Calculated properties

r2SCAN meta-GGA predicts that a rock-salt tin monoarsenide(1 1 0) slab (12.1-Å-thick slab) (remark: doubtful) has a density of states within about 0.2 eV of the Fermi level of 0.385 states/eV per atom.
MS-PBEl predicts that the (010) surface of Ag4SiSe4 (Cm) (17.6 Å film) has an electron affinity of 5.11 eV.
HSE06 hybrid DFT predicts that a (1 1 0) slab of MgSnN2 (magnesium tin nitride) (I-42d) (8.5-Å-thick slab) has an electron affinity of 3.98 eV.
mBEEF gives Cd substituting for In in In2SnTe (I-42d) (1 in 16) (remark: doubtful: the moment doesn't fit the electron count, so bands are partly filled on this k-mesh) a net spin moment of the cell of 0.656 μB and a largest spin moment on one atom of 0.074 μB.
DFT-LDA predicts that a Se(I) center in a sheet of RhClI2 (1/16 substitution) has a net spin moment of the cell of 1 μB and a largest spin moment on one atom of 0.528 μB.
optPBE-vdW gives a neutral Zn-on-Te antisite (site 2 of 5) in Zn6SeTe5 (Pm) (24-atom cell, from the pure elements) (remark: doubtful: it includes the strain energy of another functional's geometry) a defect formation energy of 2.67 eV.
rVV10 predicts that a W(Ti) center (site 1 of 3) in Ti4Ni3 (R-3) (1/16 substitution) has a density of states within about 0.4 eV of the Fermi level of 1.283 states/eV per atom.
r2SCAN meta-GGA gives a Pd(Al)^{×} center in Hf2PdAl3 (P63/mmc) (supercell of 36 atoms) a mean outward shift of the defect site's first shell of neighbours of -0.004 Å and a largest shift of a host atom of 0.098 Å.
DFT-LDA gives MnPtSe2S2 (P2/m) (remark: not the ground state) a net moment of 0.48 μB per atom.
r2SCAN meta-GGA predicts that neutral vanadium on the Mo site (site 2 of 3) in Mo3VS5Se3 (P3m1) (36-atom supercell, referenced to the pure elements) (remark: doubtful: it includes the strain energy of another functional's geometry) has a defect formation energy of -0.03 eV.
r2SCAN meta-GGA predicts that an Ir(Co) center (site 5 of 7) in Ru2Co7Cu7 (P3m1) (4.76% Ir-doped) has a density of states within about 0.4 eV of the Fermi level of 0.639 states/eV per atom, a spin polarisation near the Fermi level of -35.82 %, a net spin moment of the cell of 36.57 μB and a largest spin moment on one atom of 1.985 μB.
r2SCAN meta-GGA predicts that a P(Si) center (site 2 of 2) in Ti5Pt5Ge3Si2 (Cm) (1/6 substitution) has a lattice constant a of 7.243 Å, a lattice constant b of 4.182 Å, a lattice constant c of 17.25 Å, a mean distance from the doped site to its 4 nearest neighbours of 2.543 Å and a change in volume per atom of -0.019 %.